DFT results

Q: What does PBEsol ΔSCF on r²SCAN+rVV10 geometries give for a surface Hf atom (bonded to 5 O, and to O of the adsorbate; 1.7 Å below the adsorbate-free surface's top heavy atom) beside reacted acetic acid (split into C2H3O2 (on Hf) and H (on O)) on pristine surface of amorphous HfO2 (coverage 0.84 per nm²) (remark: its lab check passed, but had no case like this; one small patch, and a learned potential made the glass; its calibration, in a metal, may not carry over; other products may be lower; less sure for a transition metal in a compound)?
A: The Hf 4f7/2 core-level binding energy (CLBE, from the surface's pre-adsorption vacuum level, aligned to one measured peak) is 21.67 eV.